First-principles data

At the PBEsol on HSE06 geometries level, Ca incorporated on the Ga sublattice complexed with interstitial Li in wurtzite gallium mononitride (#186) (charge +1, spin 1/2, about Cs symmetry, nucleus: Ga with 4 N at 1.92 to 1.96 Å, 1.96 Å from the atom with the most spin, mean of 2 alike) (remark: the isotropic part lacks core polarization) shows a ⁶⁹Ga isotropic hyperfine coupling of -58.9 MHz and an anisotropic part (A∥ − a_iso)/2 of the ⁶⁹Ga hyperfine interaction of -1.77 MHz.